Simulation summary

[ωB97X-D3(BJ)] CpNiNO + CH3OH → Ni(CH3O)(NO) + CpH (gas phase) (remark: spin-contaminated): new Ni–O bond length in the first product = 1.70 Å, Ni-O Mayer BO (bond formed, product 1) = 0.99, Hirshfeld charge of Ni in the first product = 0.29 e